First-principles data

[DFT (r2SCAN)] CaMgZn2Al (I-4m2): width of the hyperbolic frequency range = 0.00 eV, interband ε_2 averaged over 800–2500 nm = 20
[DFT (r2SCAN)] SrPt4Ge2 (P42/mnm): real part of the dielectric constant at a wavelength of 633 nm = -1.7, imaginary relative permittivity (2nk) at 633 nm = 24
[r2SCAN+rVV10] C10H10N2 (P21, monoclinic): hole effective mass along a direction 8° from [10−1] = 6.9 m_0, hole effective mass along a direction 18° from [101] = 9.3 m_0, hole eff. mass (b direction) = 16 m_0
[DFT (r2SCAN)] MgZr2In5 (Pbam): elastic stiffness constant C44 = 43.1 GPa, elastic stiffness constant C55 = 42.0 GPa, elastic stiffness constant C66 = 36.5 GPa
[r2SCAN+U+rVV10 shifted to the HSE06 gap] C6H18Mn2O16 (P-1): long-wavelength refractive index = 1.58, electronic dielectric constant = 2.49, real refractive index (589 nm) = 1.59, birefringence in the long-wavelength limit = 0.135, birefringence Δn at 589 nm = 0.143, V-number = 57
[DFT (r2SCAN)] Mg6Ni5 (Immm, orthorhombic): average volume per atom = 15 Å³ per atom
[DFT (r2SCAN)] AlAu3Sc4 (R-3m, rhombohedral): interband ε_2 averaged over 800–2500 nm = 28
[DFT (r2SCAN)] AuPtRhY (Pmmm, orthorhombic): real part of the dielectric constant at a wavelength of 633 nm = 14, imaginary relative permittivity (2nk) at 633 nm = 26